DFT results

Compound & Space group & System & Theory & Remark & Result \\
\hline
monoclinic HZO (HfZrO4) & Pc, monoclinic & Hf vacancy defect, polar orthorhombic phase, Hf and Zr in alternate (001) planes, charge -3, spin 1/2, about C1 symmetry, nucleus: O with 2 Zr at 2.15 to 2.31 Å, 2 Hf at 2.16 to 2.26 Å and 1 O at 2.20 Å, 2.2 Å from the atom with the most spin & hybrid DFT (HSE06) & this charge is never the stable one & p-orbital spin population in the atom's PAW sphere 0.150 electrons \\
Ruddlesden-Popper Sr3Ti2O7 with 2 La_Sr + 2 Al_Ti in a supercell of 2 formula units & - & lowest arrangement found, stress-free, space group P21/m, the ideal Ruddlesden-Popper cell's axes a ≤ b, single domain at 0 K and fixed strain & DFT-PBEsol & the same calculation in r2SCAN+rVV10 missed its lab check; its symmetry isn't settled & directionally averaged static relative permittivity εr 30.2; zero-frequency relative permittivity along a 35.3; static relative permittivity along the b axis 35.3; c-axis static dielectric constant 19.9 \\
rhombohedral lithium tantalate (LiTaO3) & R3c, rhombohedral & structure type LiNbO3, tensile axis ∥ [10-11], other σij = 0 & DFT (r2SCAN) & - & ε_trans along [-12-10] at ε_axial = +1% -0.3 %; ε_trans along [-12-10] at ε_axial = +2.5% -0.7 %; ε_trans along [-12-10] at ε_axial = +5% -1.2 %; ε_trans along [-12-10] at ε_axial = +7.5% -1.5 %; ε_trans along [-12-10] at ε_axial = +8.8% -1.6 %; ε_trans along [-12-10] at ε_axial = +10% -1.7 % \\
H2O* + Cl* → HCl* + OH* on Al-terminated Al3Ta(110) & - & - & rev-vdW-DF2 & this method missed its lab check; a lower minimum lies just before the saddle & reaction barrier referenced to the separately adsorbed reactants 0.46 eV \\
the reaction AlH3* → AlH2* + H* on Al-terminated RuAl(100) & - & - & optB88-vdW//rev-vdW-DF2 & the same calculation in rev-vdW-DF2 missed its lab check & activation barrier relative to the adsorbed reactant 0.84 eV; transition-state energy relative to the gas-phase reactant -1.53 eV \\
FeB-type YNi & - & r2SCAN-optimized geometry with lattice parameters b < c < a & hybrid DFT (HSE06) & - & areal ballistic conductance for transport normal to the (001) plane 0.358 ×10¹⁵ S/m²; areal ballistic conductance for transport normal to the (100) plane 0.518 ×10¹⁵ S/m²; areal ballistic conductance for transport normal to the (010) plane 0.570 ×10¹⁵ S/m²; areal ballistic conductance for transport normal to the (110) plane 0.594 ×10¹⁵ S/m²; areal ballistic conductance for transport normal to the (101) plane 0.432 ×10¹⁵ S/m²; areal ballistic conductance for transport normal to the (011) plane 0.504 ×10¹⁵ S/m² \\
an isolated pair of neutral Ga and Pb atoms & - & lowest electronic state found, spin-unrestricted & scalar-relativistic r2SCAN & spin-contaminated, so the true ground state's may differ & net number of unpaired electrons at 0.4 Å 1 \\
H loss from Si2H6* to give SiH3SiH2* and H* on Si-terminated C49-TiSi2(021) (a axis shortest, b axis longest) & - & - & rev-vdW-DF2 & - & length of the breaking Si-H bond in the transition state 1.81 Å; TS imaginary mode frequency with a frozen slab (absolute value) 219 cm-1; net adsorbate charge at the transition state from Bader analysis -0.39 e; ZPE(TS) − ZPE(reactant state) -0.08 eV \\
Si(NH2)3-NHSiH3 + H2O reaction in aqueous solution (H2PO4⁻-assisted Si–N cleavage, silicon nitride cluster model) & - & associative pathway, 3 additional explicit waters, etchant concentration 1 mol/L & ωB97M-V/SMD//B3LYP-D4 & this method missed its lab check & ΔE(IM3, adduct) relative to separated reactants -84.9 kJ mol⁻¹; electronic energy of TS4 (Si–N bond cleavage) relative to the separated reactants -59.8 kJ mol⁻¹; ΔE_elec of the product complex vs. separated reactants -80.1 kJ mol⁻¹ \\
InGaZnO4 (R3m) with W on 6.25% of the In sites (7.7×10²⁰ cm⁻³) & - & crystal with Ga and Zn in separate layers, periodic array of neutral dopants, at the undoped r2SCAN lattice, site symmetry 3m, no spin-orbit coupling & TASK on r2SCAN geometries & not checked against measurements; dopant states pin the Fermi level, so the carrier count is an estimate & mean energy of the majority-spin W d level in the conduction band (above the valence band edge) 3.04 eV; bottom of the majority-spin W d level in the conduction band (above the valence band edge) 2.87 eV; top of the majority-spin W d level in the conduction band (above the valence band edge) 3.12 eV; filling of the majority-spin W d level in the conduction band 94 %; share on W of the majority-spin W d level in the conduction band 76 % \\
amorphous oxide of In and Ga in the atomic ratio 2:1 & - & In atom (bonded to 5 O; 3.19 Å from the defect) at interstitial H (charge +1; as a hydroxyl; nearest metals Ga at 2.4 Å, In at 2.7 Å, Ga at 2.8 Å, Ga at 3.0 Å and In at 3.2 Å) & DFT (r2SCAN) & such values missed their lab check, which had only other elements; a learned potential made the glass & C_Q (e²qQ/h) of ¹¹⁵In -207 MHz; EFG asymmetry parameter η 0.81 \\
a free-standing (001) film of 6 cation layers cut from tetragonal (P42/nmc) ZrO2 & - & indexed on a 3.6 × 3.6 × 5.2 Å cell, bare & one-shot HSE06 on r2SCAN+rVV10 orbitals and geometries & not checked against measurements & γ_surf (mean of both faces) 1.27 J/m²; energy with respect to the bulk monoclinic (P21/c) phase 437.9 meV per cation; parent bulk phase energy with the monoclinic (P21/c) bulk set to zero 96.6 meV per cation \\